Simulation summary

crystal & system & method & remark & result \\
\hline
Si(100)-(2×1):H with one H per dimer atom & reaction Si-H* + SiH3Cl → Si-Cl* + SiH4, 1.18 nm² supercell & ωB97M-V//r²SCAN+rVV10 & not checked against measurements & reaction energy with the products still adsorbed, referenced to the separated reactants -0.25 eV; reaction energy from the separated reactants to the separated products -0.06 eV; byproduct desorption energy, E$_{des}$ 0.19 eV \\
the reaction cyclo[CH(O)CHCHCHCH]* → CHCHCHCHCHO* on Mo(110) & - & r²SCAN+rVV10//rev-vdW-DF2 & not checked against measurements & surface reaction energy ΔE, each adsorbate in its own cell -0.54 eV \\
clean (0001) facet of Co & reaction [C2H3O2]* + Ru(tmm)(CO)3 → [C2H3O2]Ru(tmm)(CO)2* + CO (Ru(tmm)(CO)3 = tricarbonyl(trimethylenemethane)ruthenium) at a full inhibitor layer of acetic acid (bound by AcOH → C2H3O2* + ½ H2; 6.8 per nm²), 1.47 nm² supercell & r²SCAN+rVV10 & not checked against measurements; the separated products may be too high & reaction energy from the separated reactants to the separated products 1.15 eV \\
splitting of chemisorbed SiHOCH(CH$_3$)$_2$ into adsorbed SiOCH(CH$_3$)$_2$ and a hydrogen adatom on Si-terminated C54-type TiSi$_2$(111) & - & RPBE//rev-vdW-DF2 & not checked against measurements & surface reaction energy ΔE, each adsorbate in its own cell 0.26 eV \\
elementary step CH$_2$C(O)CHC(C)O* + O* → CHC(O)CHC(C)O* + OH* on Rh(211) & - & rev-vdW-DF2 & not checked against measurements & surface reaction energy ΔE, each adsorbate in its own cell 0.06 eV \\
reaction RuO(Cp)* → RuO* + (Cp)* on Ru(10-15) & - & rev-vdW-DF2 & this method puts whole depositions too far uphill & surface reaction energy ΔE, each adsorbate in its own cell -0.44 eV \\
the reaction Co(acac)3* + H* → Co(acac)2* + Hacac* on Al/Co-terminated CoAl(110) & Hacac: acetylacetone (enol), acac: acetylacetonate & RPBE//rev-vdW-DF2 & this method puts whole depositions too far uphill & surface reaction energy ΔE, each adsorbate in its own cell 0.15 eV \\
clean (110) facet of W & reaction HfCp(NMe2)3 → C11H22HfN3* + H* (by C-H scission; HfCp(NMe2)3 = (cyclopentadienyl)tris(dimethylamido)hafnium) at a full inhibitor layer of hexafluoroacetylacetone (enol) (bound by Hhfac → C5HO2F6* + ½ H2; 2.0 per nm²), less one molecule per cell,, 1.48 nm² supercell & r²SCAN+rVV10 & not checked against measurements & reaction energy with the products still adsorbed, referenced to the separated reactants -3.11 eV \\
the reaction Mo(NH2)(Cp)* → Mo(NH2)* + (Cp)* on Mo/N-terminated β-Mo2N(001) & - & rev-vdW-DF2 & this method puts whole depositions too far uphill & surface reaction energy ΔE, each adsorbate in its own cell 0.82 eV \\
amorphous SiO2 with 4.1 OH per nm² & reaction OH* + toluidine → C7H8N* + H2O (toluidine = p-toluidine), 1.45 nm² cell & ωB97M-V//r²SCAN+rVV10 & not checked against measurements; one patch of a glass that a learned potential made; the slab has a lower form & reaction energy with the products still adsorbed, referenced to the separated reactants -0.52 eV; reaction energy from the separated reactants to the separated products -0.03 eV; byproduct desorption energy, E$_{des}$ 0.49 eV \\
reaction Ta((CH3)3CN)(N(CH3)2)2N* → Ta((CH3)3CN)(N(CH3)2)2* + N* on N-terminated ε-TaN(10-11) & - & r²SCAN+rVV10//rev-vdW-DF2 & this method puts whole depositions too far uphill & surface reaction energy ΔE, each adsorbate in its own cell -0.32 eV \\
bare TiN(100) surface & reaction aniline → NHPh* + H* (by N-H scission, with the H going to the surface's N), 1.16 nm² supercell & r²SCAN+rVV10 & not checked against measurements & reaction energy with the products still adsorbed, referenced to the separated reactants -0.71 eV \\
Ge(100)-(2×1), with one H on each dimer atom & reaction Ge-H* + SnCl4 → Ge-SnCl3* + HCl, 1.28 nm² cell & r²SCAN+rVV10 & not checked against measurements & reaction energy from the separated reactants to the separated products -0.54 eV \\
amorphous Al2O3 with 7.2 OH per nm² & reaction O-[C4H12NSi]* + Mo(NMe2)4 → O-Mo(NMe2)3* + [C4H12NSi]NMe2 (Mo(NMe2)4 = tetrakis(dimethylamido)molybdenum) at a full inhibitor layer of bis(dimethylamino)dimethylsilane (bound by SiMe2(NMe2)2 + H* → SiC4H12N* + C2H7N; 1.8 per nm²), less one molecule per cell,, 1.11 nm² cell & HSE06-D3(BJ)//r²SCAN+rVV10 & not checked against measurements; one patch of a glass that a learned potential made; the slab has a lower form & reaction energy with the products still adsorbed, referenced to the separated reactants 0.79 eV; reaction energy from the separated reactants to the separated products 0.56 eV \\
clean (111) facet of Cu & reaction HfCp(NMe2)3 → C11H22HfN3* + H* (by C-H scission; HfCp(NMe2)3 = (cyclopentadienyl)tris(dimethylamido)hafnium) at a full inhibitor layer of methanesulfonic acid (bound by MeSO3H → CH3SO3* + ½ H2; 5.4 per nm²), 1.48 nm² supercell & optB88-vdW//r²SCAN+rVV10 & not checked against measurements; a spectator ligand has slipped on or left its metal; the inhibitors move aside, over an unknown barrier; the reference layer relaxed to a lower form & reaction energy with the products still adsorbed, referenced to the separated reactants -0.21 eV \\
hydrogenated amorphous silicon carbide (SiC:H) with 42% H (modelled as Si40C44H60) & reaction Si-C + H2O → Si-OH + H-C of one molecule with one Si-C bond, at one 1.92 Å bond picked for a low transition state, with the attacked Si bonded to 1 H and 3 C, and the leaving C to 4 Si at angles of 82°, 110° and 130° to the bond & rev-vdW-DF2 on r²SCAN+rVV10 geometries & the same calculation in r2SCAN+rVV10 missed its lab check on reaction energies; the glass is a bond-switching model & energy of the product minus that of the free molecule plus the empty glass -0.87 eV \\
amorphous HfO2 with 6.7 OH per nm² & reaction O-H* + Hf(OtBu)4 → O-Hf(OtBu)3* + tBuOH (Hf(OtBu)4 = tetrakis(tert-butoxo)hafnium) at a full inhibitor layer of butanethiol (bound by BuSH + OH* → C4H9S* + H2O; 3.3 per nm²), 1.19 nm² cell & rev-vdW-DF2//r²SCAN+rVV10 & not checked against measurements; a surface atom is drawn up, over an unknown barrier; one patch of a glass that a learned potential made & reaction energy with the products still adsorbed, referenced to the separated reactants 0.51 eV; reaction energy from the separated reactants to the separated products 0.72 eV \\
dissociation step *CH$_2$NH → *CH$_2$ + *NH on the (110) facet of RhAl terminated by both Al and Rh & - & rev-vdW-DF2 & not checked against measurements & surface reaction energy ΔE, each adsorbate in its own cell 0.01 eV \\
the reaction CH3C(CH)O* → CH3C(C)O* + H* on Ni(111) & - & optB88-vdW//rev-vdW-DF2 & not checked against measurements & surface reaction energy ΔE, each adsorbate in its own cell 0.02 eV \\
the reaction SiCl3* → SiCl2* + Cl* on Si-terminated tetragonal MoSi2(112) & - & rev-vdW-DF2 & not checked against measurements & surface reaction energy ΔE, each adsorbate in its own cell -0.32 eV \\
decomposition of adsorbed CHNH$_2$ to adsorbed NH$_2$ and adsorbed CH on the Pt(111) surface & - & rev-vdW-DF2 & not checked against measurements & surface reaction energy ΔE, each adsorbate in its own cell -0.07 eV \\
the reaction Al(C2H5)* + H* → Al* + C2H6* on Al-terminated Al3Ti(110) & - & RPBE//rev-vdW-DF2 & this method puts whole depositions too far uphill & surface reaction energy ΔE, each adsorbate in its own cell -0.27 eV \\
Al(CH$_3$CH(CH$_2$)CH$_3$)3* decomposition to Al(CH$_3$CH(CH$_2$)CH$_3$)2* and CH$_3$CH(CH$_2$)CH$_3$* on the Al/Ni-terminated (110) surface of NiAl & - & r²SCAN+rVV10//rev-vdW-DF2 & this method puts whole depositions too far uphill & surface reaction energy ΔE, each adsorbate in its own cell -0.39 eV \\
hydrogen transfer from H$_2$O* to the Sc/Si-terminated ScSi(010) surface (c < a < b axis convention) to give OH* and H* & - & RPBE//rev-vdW-DF2 & not checked against measurements & surface reaction energy ΔE, each adsorbate in its own cell -1.28 eV \\